compound, symmetry, case, functional, mean lattice thermal conductivity in r2SCAN at 300 K [W/(m K)], lattice thermal conductivity in its worst direction at 300 K by the Boltzmann equation in r2SCAN [W/(m K)], ratio of the best direction's lattice thermal conductivity to the worst's at 300 K by the Boltzmann equation in r2SCAN, "mean width of the phonons, as a share of their frequency, at 300 K by the Boltzmann equation in r2SCAN [%]", share of the lattice thermal conductivity that is tunnelling between modes at 300 K by the Boltzmann equation in r2SCAN [%]
Zn2PdO3, P-4m2, temperature: 300, Boltzmann equation in r²SCAN, 25.7, 14.33, 2.19, 0.64, 1.47
Cs₂Pb₂O₃, I2₁3, temperature: 300, Boltzmann equation in r²SCAN, 0.79, 0.79, 1.00, 6.42, 23.21
Ca₂Mg(CO₃)₃, Cc, temperature: 300, Boltzmann equation in r²SCAN, 1.31, 1.07, 1.60, 6.10, 48.00
calcite-type lutetium borate, -, temperature: 300, Boltzmann equation in r²SCAN, 8.9, 8.60, 1.09, 1.65, 2.55